Computed values

Within HSE12s, RhPdZnAl (space group P4mm, no. 99) is found to have a mean density of states in a window of roughly ±0.2 eV centred on E_F of 0.223 states/eV per atom and an average Fermi velocity of 8.107 10⁵ m/s.

the CaLa(110) surface (space group P4/nmm, no. 129) (slab thickness = 10.5 Å) was studied in DFT-r2SCAN (remark: doubtful), where its mean density of states in a window of roughly ±0.2 eV centred on E_F equals 1.369 states/eV per atom.

A (110) film of PtAg (about 8 Å thick ({100} on the underlying cubic axes)) was studied in BEEF-vdW, where its mean density of states in a window of roughly ±0.2 eV centred on E_F equals 0.695 states/eV per atom.

Zr5RuFe4 (space group P4/mmm, no. 123) was studied in DFT-PBEsol, where its mean density of states in a window of roughly ±0.2 eV centred on E_F equals 0.529 states/eV per atom, its spin polarisation of the electronic states near the Fermi level equals 6.57 % and its largest local magnetic moment (spin contribution) equals 0.319 μB.

Within DFT (LDA), L12 VIr3 is found to have a mean density of states in a window of roughly ±0.2 eV centred on E_F of 0.559 states/eV per atom and an average Fermi velocity of 4.766 10⁵ m/s.

A slab model of the (010) surface of Pd3Te2 (~11 Å thick) was studied in HSE03, where its mean density of states in a window of roughly ±0.2 eV centred on E_F equals 0.501 states/eV per atom.

Within DFT-HSE06, the KRuPb2O6(010) surface (space group P21/c, no. 14) (slab thickness = 9.4 Å) is found to have a mean density of states in a window of roughly ±0.2 eV centred on E_F of 0.065 states/eV per atom and a largest local magnetic moment (spin contribution) of 1.513 μB.

Within DFT-r2SCAN, the IrIn5(100) surface (space group I4/mcm, no. 140) (slab thickness = 3.5 Å) is found to have a mean density of states in a window of roughly ±0.2 eV centred on E_F of 0.385 states/eV per atom.

Within DFT (LDA), the Nb5Pd4Au(110) surface (space group P4/mmm, no. 123) (slab thickness = 7.9 Å) is found to have a mean density of states in a window of roughly ±0.2 eV centred on E_F of 1.039 states/eV per atom.

Within DFT-PBEsol, a slab model of the (010) surface of Hf2CuGe (≈8-Å-thick layer with the outermost Cu substituted by Ni, indices in the ordered crystal's lattice basis) is found to have a mean density of states in a window of roughly ±0.2 eV centred on E_F of 0.727 states/eV per atom.

Within DFT-PBEsol, CrMoAs2 (space group Pmc21, no. 26) is found to have a mean density of states in a window of roughly ±0.2 eV centred on E_F of 0.837 states/eV per atom.

Within DFT-PBEsol, the Nb2WMo3(010) surface (space group Cmmm, no. 65) (slab thickness = 6.7 Å) is found to have a mean density of states in a window of roughly ±0.2 eV centred on E_F of 1.095 states/eV per atom.

Within DFT-HSE06, a (110) film of SrTl (about 8 Å thick) is found to have a mean density of states in a window of roughly ±0.2 eV centred on E_F of 0.736 states/eV per atom.

the Sc5As4S(110) surface (space group I4/m, no. 87) (slab thickness = 12.0 Å) was studied in r2SCAN+SOC, where its mean density of states in a window of roughly ±0.2 eV centred on E_F equals 0.217 states/eV per atom.

A slab model of the (100) surface of ScHfIr2 (~9 Å slab cut parallel to {110} of the cubic parent structure, with Cu occupying the outermost Ir sites) was studied in DFT-PBEsol (remark: doubtful), where its mean density of states in a window of roughly ±0.2 eV centred on E_F equals 0.912 states/eV per atom.

The (110) surface of ScFeIrRh (space group F-43m) (4.4 Å film) was studied in BLYP, where its mean density of states in a window of roughly ±0.2 eV centred on E_F equals 1.003 states/eV per atom, its spin polarisation of the electronic states near the Fermi level equals -7.28 % and its largest local magnetic moment (spin contribution) equals 2.848 μB.

Within DFT (LDA), the orthorhombic perovskite CaIrO3(001) surface (slab thickness = 10.5 Å) is found to have a mean density of states in a window of roughly ±0.2 eV centred on E_F of 0.737 states/eV per atom.

Hf2TiSe4Te2 (space group Cm) was studied in optB88-vdW, where its mean density of states in a window of roughly ±0.2 eV centred on E_F equals 0.249 states/eV per atom.

Within DFT-HSE06, the Zr4ZnIn(110) surface (space group C2/m, no. 12) (slab thickness = 7.2 Å) is found to have a mean density of states in a window of roughly ±0.2 eV centred on E_F of 0.585 states/eV per atom.

the Mn2Pd3(001) surface (space group I4/mmm, no. 139) (slab thickness = 15.5 Å) was studied in r2SCAN+rVV10 (remark: not the ground state), where its mean density of states in a window of roughly ±0.2 eV centred on E_F equals 0.378 states/eV per atom, its spin polarisation of the electronic states near the Fermi level equals -29.55 % and its largest local magnetic moment (spin contribution) equals 4.219 μB.

Within HSE03, the Ta7Ir6(10-11) surface (space group R-3m, no. 166) (slab thickness = 13.4 Å) is found to have a mean density of states in a window of roughly ±0.2 eV centred on E_F of 0.791 states/eV per atom.

Within DFT-PBEsol, a (10-11) film of RhPt (about 9 Å thick ({533} on the underlying cubic axes), with Co for the outermost Pt) is found to have a mean density of states in a window of roughly ±0.2 eV centred on E_F of 1.680 states/eV per atom, a spin polarisation of the electronic states near the Fermi level of -0.84 % and a largest local magnetic moment (spin contribution) of 2.006 μB.

the Zr2C(11-20) surface (space group R-3m, no. 166) (slab thickness = 5.0 Å) was studied in r2SCAN+rVV10, where its mean density of states in a window of roughly ±0.2 eV centred on E_F equals 0.897 states/eV per atom.

Within TM, KAgInCl6 (space group C2, no. 5) is found to have a mean density of states in a window of roughly ±0.2 eV centred on E_F of 0.603 states/eV per atom.

the NbV2C2(11-20) surface (space group R-3m, no. 166) (slab thickness = 7.5 Å) was studied in DFT-r2SCAN, where its mean density of states in a window of roughly ±0.2 eV centred on E_F equals 0.470 states/eV per atom, its spin polarisation of the electronic states near the Fermi level equals -1.29 % and its largest local magnetic moment (spin contribution) equals 0.812 μB.

the TaSn2(010) surface (space group Fddd, no. 70) (slab thickness = 4.9 Å) was studied in DFT-r2SCAN, where its mean density of states in a window of roughly ±0.2 eV centred on E_F equals 0.701 states/eV per atom.

Within optPBE-vdW, VPt4Pd2 (space group C2/m) is found to have a mean density of states in a window of roughly ±0.2 eV centred on E_F of 1.016 states/eV per atom.

Within DFT-HSE06, the SrCuZnGe2(100) surface (space group P4/nmm, no. 129) (slab thickness = 6.4 Å) (remark: doubtful) is found to have a mean density of states in a window of roughly ±0.2 eV centred on E_F of 0.356 states/eV per atom.

the Rh(001) surface (slab thickness = 9.4 Å) was studied in optB88-vdW, where its mean density of states in a window of roughly ±0.2 eV centred on E_F equals 1.530 states/eV per atom.

Within BEEF-vdW, the cubic Mn2FeGa(110) surface (slab thickness = 6.0 Å) (remark: doubtful) is found to have a mean density of states in a window of roughly ±0.2 eV centred on E_F of 1.265 states/eV per atom, a spin polarisation of the electronic states near the Fermi level of 8.25 % and a largest local magnetic moment (spin contribution) of 3.136 μB.

The (001) surface of Ti3VC3 (space group Cmcm) (10.8 Å film) was studied in DFT-HSE06, where its mean density of states in a window of roughly ±0.2 eV centred on E_F equals 0.360 states/eV per atom.

the SrScSn(100) surface (space group P4/nmm, no. 129) (slab thickness = 11.9 Å) was studied in r2SCAN+SOC, where its mean density of states in a window of roughly ±0.2 eV centred on E_F equals 1.315 states/eV per atom.